CsCl-type NiAl Σ3 (112)[1-10] symmetric tilt boundary with Cu replacing Ni, areal solute density 2.49 atoms/nm² by r2SCAN => shortest Cu-Ni distance 2.48 Å, shortest Cu-Al distance 2.48 Å, expansion normal to the boundary, relative to the clean one 0.02 Å